Sr₄CaO₅ (strontium calcium oxide) in #166 | DFT (r2SCAN) | first-step gravimetric water uptake from ice, relative to the starting solid: 15.3 %
intermetallic TbTi₂Ga₄ in #139, gap: HSE06, wavelength: 365, period: 100, width: 30, height: 150 | Meep, on PBEsol | extinction ratio of the wire-grid polariser at a wavelength of 365 nm: 31.4 dB | WGP transmission T (λ = 365 nm): 65 %
Mn3Ga2O8 in C2/m | r²SCAN+U | G-modulus: 72 GPa | modulus of elasticity in tension: 190 GPa
Li₃BN₂ in #136 | hybrid DFT (HSE06) | calculated minimum direct band gap: 5.20 eV
intermetallic TiRh₂ in #62 | DFT (r2SCAN) | volume per atom: 14.2 Å³/atom
AgHgS (silver mercury sulfide) in #12 | DFT (r2SCAN) | crystallographic density Dx: 7.80 g/cc | formation energy with respect to competing phases: 3 meV/atom | cohesive energy: 2.25 eV/atom
HfSnSi₄O₁₂ in #15 | r²SCAN, of the electrons alone, at long wavelengths | birefringence Δn: 0.029 | refractive index n: 1.693
α-MnMoO₄ in #12, (110) surface plane | DFT (r2SCAN) | surface energy σ: 0.26 J m⁻²
LiScSiO₄ in #62 | r²SCAN, quasi-harmonic to first order | r2SCAN-calculated average linear thermal expansivity at room temperature: 11.0 10⁻⁶/K | r²SCAN mean coefficient of linear thermal expansion (CLTE) between 300 and 1000 K: 12.9 10⁻⁶/K | average Grüneisen parameter at room temperature (r2SCAN): 1.354 | isochoric temperature derivative of pressure at room temperature from r2SCAN: 3.60 MPa/K
Sr₃Bi₅O₁₂ (strontium bismuth oxide) in #230 | Meep, on r²SCAN | extinction ratio of the wire-grid polariser at a wavelength of 248 nm: 10.6 dB | WGP transmission T (λ = 248 nm): 64 %
HoCoGe₃ (holmium cobalt germanide) in #107 | DFT (r2SCAN) | enthalpy of formation: -0.46 eV/atom
intermetallic V₂In in #139 | r²SCAN+rVV10 | calculated electronic band gap: 0.00 eV
high-temperature GeS₂ | a photodiode's simulation (drift-diffusion, with HSE06's gap and AMSET on r²SCAN's bands) | photodiode cut-off frequency: 0.42 GHz | η × f_3dB: 0.06 GHz | photodiode saturation current density: 55.5 A/cm² | photodiode quantum efficiency (QE) at 355 nm: 15 %
ZnGe(SO₄)₃ in #161 | DFT (r2SCAN) | crystallographic density Dx: 3.33 g/cc | formation energy with respect to competing phases: 3 meV/atom | cohesive energy: 4.29 eV/atom
Nd2Er3Te6 in C2/m, (10-1) surface | r²SCAN+rVV10 | surface energy σ: 0.56 J m⁻²
P2-NaCoO₂, (101̄0) surface plane, spin polarization neglected | r²SCAN+U | surface energy σ: 1.43 J m⁻²